{"formula": "Sc3NbPd12", "sg": "P4/mmm, no. 123", "case": "neutral Sc on the Pd site (site 1 of 5), 32-atom cell", "xc": "r²SCAN", "average outward movement of the atoms coordinating the defect site [Å]": -0.016, "largest atomic shift in the host crystal [Å]": 0.046}
{"formula": "Sr5CaZn6", "sg": "Cmmm, no. 65", "xc": "GGA-PBEsol", "Debye temperature from elastic wave velocities [K]": 234.9}
{"formula": "Ca3Pd4Sn2 (010)", "sg": "C2/m, no. 12", "case": "4.5 Å film", "xc": "vdW-DF2", "remark": "doubtful", "density of electronic states g(E) within roughly 0.2 eV on either side of the Fermi level [states/eV per atom]": 0.419}
{"formula": "In5Sn3", "sg": "P4/mmm, no. 123", "case": "neutral In vacancy (site 2 of 3), 32-atom cell, Sn-rich", "xc": "r²SCAN", "E_form [eV]": 0.34}
{"formula": "Rb2AuCl", "sg": "R-3m", "xc": "PET-MAD-S 1.6 (machine-learned potential)", "remark": "without LO-TO splitting", "highest optical phonon frequency at Γ [cm⁻¹]": 125}
{"formula": "BaTa2O6", "sg": "P-31m, no. 162", "xc": "GGA-PBEsol", "V/N [Å3/atom]": 15.4}
{"formula": "Ba2Au2SnAs", "sg": "P-6m2, no. 187", "case": "As-site Ga, 1 in 4", "xc": "r²SCAN", "density of electronic states g(E) within roughly 0.4 eV on either side of the Fermi level [states/eV per atom]": 0.551}
{"formula": "Ru2RhNi2Al5", "sg": "P4mm", "case": "(110) surface, 8.4 Å film", "xc": "r²SCAN", "electron work function [eV]": 4.81}